{"compound": "P4mm BaTiO3(110) on F-43m CdTe(110)", "method": "r2SCAN+rVV10", "W_sep [J m-2]": 0.40, "shortest interatomic distance across the interface [Å]": 2.20}
{"compound": "tetragonal ZnGeAs2(101) on tetragonal CdSnP2(101), lattice match 3", "method": "r2SCAN+rVV10", "W_sep [J m-2]": 1.66, "shortest interatomic distance across the interface [Å]": 2.34, "interface dipole energy [eV]": 0.17}
{"compound": "tetragonal Dy2O2Te(103) on a tetragonal AlGaAs2(100) [zincblende (110)] substrate", "method": "r2SCAN+rVV10 with HSE06 band edges", "remark": "4f levels left out", "valence band discontinuity ΔE_v (positive if higher in Dy2O2Te) [eV]": -0.72, "conduction band discontinuity ΔE_c (positive if higher in Dy2O2Te) [eV]": -0.81}
{"compound": "rhombohedral CdCN2(01-12) on tetragonal Sr3Ti2O7(001)", "method": "r2SCAN+rVV10", "W_sep [J m-2]": 0.70, "shortest interatomic distance across the interface [Å]": 2.29, "interface dipole potential [eV]": 1.32}